Computed values

Calculations on a shorted capacitor of wurtzite GaN (0001) between Ti-ended TiB2(0001) electrodes (8 cation planes thick, AlB2-type TiB2 strained to fit the film, abrupt single-domain model, at the interface that the polarization points away from) with r²SCAN+rVV10 (remark: not checked against measurements; the electrode is strained by up to 5.2%) yield an areal density of contacts from the film's N to the electrode's Ti of 11.4 per nm², a shortest length of contacts from the film's N to the electrode's Ti of 1.99 Å, a mean length of contacts from the film's N to the electrode's Ti of 1.99 Å, an areal density of contacts from the film's Ga to the electrode's Ti of 34.2 per nm², a shortest length of contacts from the film's Ga to the electrode's Ti of 3.19 Å and a mean length of contacts from the film's Ga to the electrode's Ti of 3.20 Å.
With r²SCAN+rVV10, we obtain for a wurtzite-structured AlN(0001) thin film with titanium (0001) top and bottom electrodes shorted together (8 cation planes thick, hcp Ti strained to fit the film, single domain, at the interface that the polarization points away from) (remark: not checked against measurements; the electrode is strained by up to 5.9%; an interface reacted) an areal density of contacts from the film's N to the electrode's Ti of 72.1 per nm², a shortest length of contacts from the film's N to the electrode's Ti of 2.10 Å, a mean length of contacts from the film's N to the electrode's Ti of 2.12 Å, an areal density of contacts from the film's Al to the electrode's Ti of 36.0 per nm², a shortest length of contacts from the film's Al to the electrode's Ti of 2.74 Å and a mean length of contacts from the film's Al to the electrode's Ti of 2.75 Å.